DFT results

| Crystal | Symmetry | System | Functional | Remark | log10 of the vacancy concentration per host atom required to trap 50% of the I at 100 °C | log10 of the vacancy concentration per host atom required to trap 50% of the I at 400 °C | log10 of the vacancy concentration per host atom required to trap 50% of the I at 800 °C |
|---|---|---|---|---|---|---|---|
| Ir (iridium) | #225 | one iodine atom captured by a single vacancy | r²SCAN+rVV10 on rescaled r²SCAN geometries | not checked against measurements; the small cell strains the interstitial, raising its energy | -135.2 | -75.5 | -47.9 |